First-principles data

[HSE06 on r2SCAN geometries] low-density non-crystalline InGaZnO4 (mass density 5.53 g/cm³), O atom (bonded to 2 Ga and 1 Zn; to 1 In, 2 Ga and 1 Zn without the defect; 2.96 Å from the defect) at interstitial H (charge -1; as a hydroxyl; nearest metals Zn at 2.4 Å, Zn at 2.5 Å, Zn at 2.6 Å, In at 3.3 Å and Ga at 3.4 Å) (remark: such values missed their lab check; a learned potential made the glass; it may ionize in a larger cell; metals trap two of the electrons, and in HSE06 such forms are almost never as stable as charge +1; includes a lasting rearrangement of the glass): quadrupole coupling C_Q of ¹⁷O = 5.92 MHz